compound & space group & method & result \\
\hline
Mg$_{2}$Ca$_{2}$GeSi & No. 99 & DFT-r2SCAN & C11 115 GPa; C12 7.4 GPa; C13 30.5 GPa; C33 92.3 GPa; C44 40.2 GPa; C66 36.8 GPa \\
ErCsSiS$_{4}$ & No. 19 & r2SCAN+rVV10 and r2SCAN & C11 62.1 GPa; C12 16.7 GPa; C13 10.8 GPa; C22 79.2 GPa; C23 11.7 GPa; C33 52.3 GPa \\